At the PET-OMAD-S+D3(BJ) (machine-learned potential) level, Li₂TlGaTe₄ (I4̄) shows an enthalpy of formation of -0.43 eV/atom.
At the mBEEF level, ordered Sr₀.₇₅Ca₀.₂₅Cl₂ (Pm3̄m) shows an enthalpy of formation of -2.80 eV/atom.
At the DFT-PBEsol level, Mg₂LaAg (F4̄3m) shows an enthalpy of formation of -0.19 eV/atom.
At the r²SCAN+rVV10 level, Y₂ScNiCu₂Al₃ (Amm2) shows an enthalpy of formation of -0.53 eV/atom.
According to DFT (r2SCAN), In4AlN5 (I-4m2) has an enthalpy of formation of -0.35 eV/atom.
At the LAK level, Co2SiGe3 (Pn-3m) (remark: doubtful: it includes the strain energy of another functional's geometry) shows an enthalpy of formation of 0.11 eV/atom.
At the RPA@r²SCAN level, Ge₇Sb (R3m) shows an enthalpy of formation of 0.39 eV/atom.
According to DFT-PBEsol, CrCu₂Pd (P4/mmm) has an enthalpy of formation of 0.12 eV/atom.
At the DFT (r2SCAN) level, Na₄OI₂ (I4/mmm) shows an enthalpy of formation of -1.55 eV/atom.
According to hybrid DFT (HSE06), AgLa₂Y (P4mm) (remark: doubtful: it includes the strain energy of another functional's geometry) has an enthalpy of formation of -0.12 eV/atom.
According to DFT-PBEsol, K2GaScO4 (P2/m) has an enthalpy of formation of -2.27 eV/atom.
At the DFT (r2SCAN) level, NiRh₂ (Immm) shows an enthalpy of formation of 0.05 eV/atom.
According to r²SCAN+rVV10, ZrNi₆Si₄ (P6̄m2) has an enthalpy of formation of -0.69 eV/atom.
According to DFT-PBEsol, LaPtAs (P6̄m2) has an enthalpy of formation of -1.30 eV/atom.
At the MS2 level, CuGa₃As₂Se₂ (P4̄m2) (remark: doubtful: it includes the strain energy of another functional's geometry) shows an enthalpy of formation of -0.38 eV/atom.
According to DFT-PBEsol, HfMnAuRh (F4̄3m) has an enthalpy of formation of -0.32 eV/atom.
At the DFT (LDA) level, CaPdGa₆ (P4/mmm) shows an enthalpy of formation of -0.46 eV/atom.
According to OFR2, CaAuAg (Imm2) has an enthalpy of formation of -0.51 eV/atom.
At the DFT-PBEsol level, ordered ZnS₀.₅Se₀.₂₅Te₀.₂₅ (P4̄m2) shows an enthalpy of formation of -0.64 eV/atom.
At the PET-OMat-S (machine-learned potential) level, ordered MgZn₀.₂₅Cd₀.₇₅In (P4̄3m) shows an enthalpy of formation of -0.02 eV/atom.
According to PET-OMAD-S (machine-learned potential), BaSrSc4S4Se4 (C222) has an enthalpy of formation of -1.76 eV/atom.
At the DFT-PBEsol level, In₆P₂AsSb₃ (P3m1) shows an enthalpy of formation of -0.08 eV/atom.
According to DFT (r2SCAN), In2Al3P4As (R3m) has an enthalpy of formation of -0.55 eV/atom.
At the DFT (r2SCAN) level, Pb₂InTaO₆ (lead indium tantalate) (P4/mmm) shows an enthalpy of formation of -2.03 eV/atom.
At the SCAN+rVV10 level, Al2Se5 (I4/m) shows an enthalpy of formation of -0.66 eV/atom.
At the DFT (r2SCAN) level, RbZnAuS₂ (Cmme) shows an enthalpy of formation of -0.92 eV/atom.
At the hybrid DFT (HSE06) level, Co7Ga (Fm-3m) shows an enthalpy of formation of -0.18 eV/atom.
According to MACE-MPA-0 (machine-learned potential), NbAuAl (P63/mmc) has an enthalpy of formation of -0.31 eV/atom.
At the SOGGA level, Y₂Se₃ (yttrium(III) selenide) (R3̄c) shows an enthalpy of formation of -1.81 eV/atom.
At the DFT (r2SCAN) level, Cu₂InCoSe₄ (I4̄2m) shows an enthalpy of formation of -0.42 eV/atom.
At the hybrid DFT (HSE06) level, Rb₂AgIrCl₆ (P3̄m1) shows an enthalpy of formation of -1.27 eV/atom.
According to rVV10, GdHBr₂ (P6₃/mmc) has an enthalpy of formation of -1.76 eV/atom.